Simulation summary

With r²SCAN+rVV10, we obtain for a bilayer of α-In₂Se₃-type In₂Te₃ (fourfold side down) on α-In₂Se₃-type In₂Te₃ (fourfold side up) sliding from AcBbA BcCaB to AcBbA CaAbC stacking (atomic planes listed from the bottom, A/B/C for anions and a/b/c for cations) (remark: not checked against measurements) a magnitude of the electrostatic potential step across a lone α-In₂Se₃-type In₂Te₃ layer on this lattice of 1.005 V, a 2D elastic tensor component C11 of one layer of 62.7 N/m and a 2D elastic tensor component C12 of one layer of 24.2 N/m.